* amorphous SiO2 with 4.1 OH per nm², reaction O-H* + Ru(acac)2(CO)2 → O-Ru(acac)(CO)2* + Hacac (Ru(acac)2(CO)2 = bis(acetylacetonato)dicarbonylruthenium) at a full inhibitor layer of (dimethylamino)trimethylsilane (bound by SiMe3(NMe2) + H* → SiC3H9* + C2H7N; 2.8 per nm²), less one molecule per cell,, 1.45 nm² cell, gas at 10 Pa: transition-state theory on HSE06-D3(BJ)//r²SCAN+rVV10 (remark: not checked against measurements; crowded by its periodic images; from a constrained structure, not a true saddle; one patch of a glass that a learned potential made; the slab has a lower form; the top may be a constrained point on the way into the layer; with estimated vibrations) Arrhenius activation energy for reaction from the adsorbed state (250 °C) 1.02 eV, common logarithm of the forward reaction rate coefficient (per second, from the adsorbed state) at 250 °C 1.2